Computed values

Compound  Symmetry  System  Method  Remark  Result
rhombohedral MoHg₇As₆P₇  R3  -  r²SCAN+rVV10  -  bulk modulus B 32 GPa
MgS  R3m  -  HSE06+D3  -  calculated band gap Eg 4.72 eV
orthorhombic rubidium cadmium chloride (RbCdCl₃)  Pnma  (100) slab  r²SCAN+rVV10  -  surface formation energy 0.34 J/m2
rhombohedral gold titanium nitride (Au₃Ti₈N₆)  R3̄m  no spin  r²SCAN  -  formation energy -1.51 eV atom⁻¹
Cs2NaAs  Cmcm  (100) surface  r²SCAN+rVV10  -  surface formation energy 0.22 J/m2
B2 CoBe  -  -  r²SCAN  -  formation energy -0.17 eV atom⁻¹
cubic magnesium titanium nitride (MgTiN₂)  Fd3̄m  -  HSE  -  calculated minimum vertical gap between the valence and conduction bands 1.00 eV; D_calc 4.30 g cm⁻³; decomposition energy ΔEd (compound minus competing phases) -120 meV per atom
orthorhombic aluminum tin selenide (Al₂SnSe₄)  Cccm  -  HSE  -  calculated minimum vertical gap between the valence and conduction bands 2.35 eV
monoclinic lanthanum uranium oxide (La₂UO₆)  Cc  -  r²SCAN  -  bulk modulus B 82 GPa
orthorhombic niobium gallium silicide (NbGaSi)  Fdd2  -  HSE  -  calculated band gap Eg 0.00 eV
orthorhombic CsLiZnAl₂Te₅  P222₁  -  HSE06+D3  -  calculated minimum vertical gap between the valence and conduction bands 2.20 eV; calculated band gap in the presence of spin-orbit coupling 2.05 eV; D_calc 4.89 g cm⁻³; decomposition energy ΔEd (compound minus competing phases) 37 meV per atom
Y2AlSi  P21/m  -  GGA-PBEsol  -  shear modulus of elasticity 54 GPa; Young's modulus E 132 GPa
triclinic MgGa₂TeSe₃  P1  -  r²SCAN+rVV10  -  formation energy -0.83 eV atom⁻¹
orthorhombic yttrium copper oxide (Y₂Cu₂O₅)  Pnma  (100) slab  r²SCAN  -  surface formation energy 0.84 J/m2
tetragonal Cd₂SnGeN₄  I4̄  -  r²SCAN  -  bulk modulus B 147 GPa
trigonal calcium manganese phosphide (CaMn₂P₂)  P3̄m1  (011̄2) slab  r²SCAN  -  surface formation energy 1.22 J/m2
tetragonal NaCaHO  P4/nmm  -  HSE  -  calculated band gap Eg 5.34 eV
tetragonal Mg₈MoCd₇AlSn₁₅As₃₂  P4̄  -  r²SCAN+rVV10  -  calculated band gap Eg 0.31 eV
Ta3Ru4In2  I4/mmm  (001) surface  r²SCAN  -  surface formation energy 0.53 J/m2
hexagonal aluminum antimonide (AlSb)  P6₃mc  (112̄1) slab  r²SCAN  may be polar  surface formation energy 0.74 J/m2
Zr8C3N2  C2/m  -  r²SCAN  -  bulk modulus B 161 GPa
rhombohedral RbBa₆SrBi₃Te₃(011̄2) surface  R3  -  r²SCAN+rVV10  -  surface formation energy 0.54 J/m2
cubic mercury cadmium telluride (HgCd₃Te₄)  P4̄3m  -  r²SCAN+rVV10  -  D_calc 6.28 g cm⁻³; decomposition energy ΔEd (compound minus competing phases) 4 meV per atom; cohesion energy 2.27 eV atom⁻¹
cubic tantalum chromium carbide (Ta₃Cr₃C)  Fd3̄m  -  r²SCAN  -  V/N 13.4 Å3/atom